First-principles data

Ba-Rh-Co-Sn compound BaRhCoSn2 (P4/nmm), cell parameters taken from BaRhIrSn2 | r2SCAN meta-GGA | reflectance at 589 nm 51.45 % | refractive index at 589 nm 2.391 | extinction coefficient at 589 nm 2.864 | refractive index at 193 nm 1.488 | extinction coefficient at 193 nm 1.818
AuCu2GaS4 (gold copper gallium sulfide) (I-42m), under biaxial strain of +2% in the (001) plane | PBEsol+DMFT | largest lasting moment of a d shell in the paramagnet 0.018 μB | largest instantaneous moment of a d shell 0.414 μB | mass enhancement of the quasiparticles 1.007
Rb2Ag2HfS4 (rubidium silver hafnium sulfide) (C222) | r2SCAN meta-GGA | theoretical smallest direct gap 2.762 eV
V3FeAl2C2 (P3m1), +2% biaxial strain in the (0001) plane, other dimensions held | DFT (PBEsol) | theoretical band gap 0.00 eV
FeCo3Ag (Cmcm) | EAM (force field) | bulk modulus 147 GPa
Ti5Cr3C2N2 (C2) | N12 | theoretical band gap 0.00 eV
Fe-Co-Pt-Ni compound Fe2Co3Pt2Ni (I-4m2) | PBEsol+DMFT | largest lasting moment of a d shell in the paramagnet 2.386 μB | largest instantaneous moment of a d shell 2.682 μB
BaLi2GeSSe3 (P1) | DFT-LDA | electron effective mass 0.40 m_e